* Cu1 O5 Sr1 Te1 (C2/c): r2SCAN+U formation energy -1.71 eV atom⁻¹
* Dion–Jacobson phase CsSr2Nb3O10: r2SCAN meta-GGA formation energy -3.07 eV atom⁻¹
* C13H16O4S2 (P2_1): r2SCAN+rVV10 formation energy -0.23 eV atom⁻¹
* Ag5 O32 V12 (Cm): r2SCAN+U formation energy -2.03 eV atom⁻¹
* CrV6Sb3O24 (R3): r2SCAN+U formation energy -2.11 eV atom⁻¹
* Cu1 Pa2 S6 Tl2 (C2/m): r2SCAN+rVV10 formation energy -1.20 eV atom⁻¹
* double perovskite Ba2DyReO6: r2SCAN meta-GGA formation energy -2.94 eV atom⁻¹
* Fe13Ge2 (P-1): r2SCAN meta-GGA formation energy -0.04 eV atom⁻¹
* Ga7 Ge1 Sr2 (P-4m2): r2SCAN meta-GGA formation energy -0.44 eV atom⁻¹
* Al1 Au2 Zn2 (Cmc2_1): r2SCAN meta-GGA formation energy -0.27 eV atom⁻¹
* Bi1 Ga1 O4 (Cmmm): r2SCAN meta-GGA formation energy -1.35 eV atom⁻¹
* Mg2 O13 Sn9 (C2/m): r2SCAN meta-GGA formation energy -1.66 eV atom⁻¹
* Na1 Zn13 (Fm-3c): r2SCAN meta-GGA formation energy -0.09 eV atom⁻¹
* Sc3PdGa5 (P-62m): r2SCAN meta-GGA formation energy -0.79 eV atom⁻¹
* Ba2Pt7O18 (P-1): r2SCAN meta-GGA formation energy -1.02 eV atom⁻¹
* C6H18Cl4P2Si (P2_1/c): r2SCAN+rVV10 formation energy -0.43 eV atom⁻¹